Computed values

According to r2SCAN, Lu<sub>3</sub>GaO<sub>6</sub> (#36) has a density of 9.17 g/cm³, an energy above competing phases of 15 meV/atom and a cohesive energy of 6.70 eV/atom.

According to optB86b-vdW, LiGeI3 (R-3) has a density of 4.69 g/cm³ and an energy above competing phases of 36 meV/atom.